Calculated properties

- Pb2Zn3STe4 (R3m): r2SCAN meta-GGA mean electron effective mass 0.71 electron masses
- Zr$_{4}$S$_{3}$SeTe$_{4}$ (P3m1): r2SCAN+rVV10 formation energy -1.42 eV per atom
- Ba$_{2}$BiSbO$_{5}$ (P2$_{1}$): DFT (PBEsol) transverse speed of sound in a polycrystal 1.934 km/s, elastic Debye temperature 246.1 K
- Ge$_{3}$C (P$\bar{4}$m2): HSE06 hybrid DFT (remark: doubtful: it includes the strain energy of another functional's geometry) formation energy 0.56 eV per atom
- LiBiOSe (P4/nmm), -0.75% (001) biaxial strain: DFT (PBEsol) static dielectric constant 51.1
- Sr$_{2}$AuP (R3m): r2SCAN meta-GGA (remark: doubtful) hole mass (harmonic mean over directions) 1.640 m_e
- RbNa2LaI6 (R3): DFT (PBEsol) lowest optical phonon at the zone centre (negative if imaginary) 25.56 cm⁻¹, mean electronic relative permittivity 3.530, long-wavelength refractive index (mean over directions) 1.879, birefringence (extraordinary less ordinary index) 0.006
- InAl$_{5}$N$_{6}$ (P3m1): r2SCAN meta-GGA lattice constant a 3.170 Å, lattice constant c 15.46 Å, density 4.120 g/cm³, mean distance to the nearest neighbour 1.903 Å